Q: What does r2SCAN+U give for MgTeO3 (space group Pnma)?
A: The bulk modulus is 94 GPa.

Task: estimate the r2SCAN result for Al4GeSe3 (space group P-3m1, No. 164).
Answer: net magnetic moment 0.00 μB/atom

Q: What does r2SCAN give for CsSc3Ru2Sn (space group P4/nmm, No. 129)?
A: The bulk modulus is 33 GPa.

Task: estimate the r2SCAN result for Sc2Nb2C3 (space group R-3m, No. 166).
Answer: density 5.45 g/cm³, energy above competing phases 33 meV/atom, cohesive energy 6.97 eV/atom and states at Fermi level 0.22 per eV per atom

Task: estimate the r2SCAN+rVV10 result for the (010) surface of PtSn2Se2 (space group Pca21).
Answer: ionization energy 4.78 eV

Q: What does r2SCAN give for LaSc7Au8Ge8 (space group P3m1)?
A: The shear modulus is 46 GPa and the Young's modulus is 121 GPa.

Task: estimate the r2SCAN result for TaNiGa (space group Imma).
Answer: largest atomic moment 0.12 μB, magnetisation 0.06 T and size of the spin polarisation at Fermi level 23 %

Task: estimate the HSE06 result for MgInAlS4 (space group P4122, No. 91).
Answer: theoretical band gap 2.83 eV

Q: What does r2SCAN give for Si5As3H (space group P-3m1, No. 164)?
A: The formation energy is -0.05 eV/atom.

Task: estimate the r2SCAN result for CaLaScHfO6 (space group Pc, No. 7).
Answer: shear modulus 89 GPa and Young's modulus 228 GPa

Q: What does r2SCAN+rVV10 give for CdSiP2 (space group Pca21, No. 29)?
A: The volume is 21.0 Å³/atom.

Task: estimate the r2SCANh result for Sr15SnW8O40 (space group P1).
Answer: net magnetic moment 0.00 μB/atom

Task: estimate the r2SCAN result for the (001) CoCdGe surface (space group P4/nmm, No. 129) (slab: large).
Answer: adsorption energy of C by r2SCAN 3.84 eV, adsorption energy of CH3 by r2SCAN 0.42 eV and adsorption energy of C less that of CH3 by r2SCAN 3.42 eV

Task: estimate the r2SCAN result for CuZn4S4F (space group P213, No. 198).
Answer: net magnetic moment 0.00 μB/atom

Task: estimate the r2SCAN+rVV10 result for Pt2Be (space group P-3m1, No. 164).
Answer: net magnetic moment 0.00 μB/atom

Task: estimate the HSE06 result for Cs3(PF6)Te (space group P4/mbm, No. 127).
Answer: theoretical least direct gap 2.44 eV

Task: estimate the r2SCAN result for Sc3ZrP4 (space group Pm-3m, No. 221).
Answer: density 3.89 g/cm³, energy above competing phases -1 meV/atom, cohesive energy 5.59 eV/atom and states at Fermi level 0.21 per eV per atom

Q: What does r2SCAN give for In3GaO6 (space group Cm, No. 8)?
A: The shear modulus is 41 GPa and the Young's modulus is 111 GPa.

Task: estimate the r2SCAN+rVV10 result for Na2Zr6C5 (space group P-3m1, No. 164).
Answer: volume 17.0 Å³/atom

Q: What does r2SCAN give for V7N6 (space group R-3, No. 148)?
A: The formation energy is -1.19 eV/atom.

Task: estimate the r2SCAN result for Mn2IrB2 (space group Cmmm, No. 65).
Answer: volume 9.9 Å³/atom

Q: What does r2SCAN+rVV10 give for ZnBe4Se5 (space group P21, No. 4)?
A: The electrons' least distance to the next band, among the states near their edge is 0.16 eV, the electron mass in the lightest direction is 0.40 mₑ, the electron mass in the heaviest direction is 1.12 mₑ, the distance from the electrons' edge to the other spin's is 0.00 eV, the electrons' distance to the next band at their edge is 0.24 eV and the holes' least distance to the next band, among the states near their edge is 0.00 eV.

Task: estimate the r2SCAN result for Ni5Pd3 (space group R-3m, No. 166).
Answer: bulk modulus 186 GPa

Q: What does a learned potential, on slabs that it relaxed and DFT didn't give for Gd3Sb5O12 (space group I-43m)?
A: The mean surface energy of the equilibrium shape, from slabs that a learned potential relaxed and DFT didn't is 1.01 J/m², the share of the equilibrium shape on its main form of face, from slabs that a learned potential relaxed and DFT didn't is 79 %, the flatness of the equilibrium shape, from slabs that a learned potential relaxed and DFT didn't is 1, the elongation of the equilibrium shape, from slabs that a learned potential relaxed and DFT didn't is 1 and the sphericity of the equilibrium shape, from slabs that a learned potential relaxed and DFT didn't is 0.96.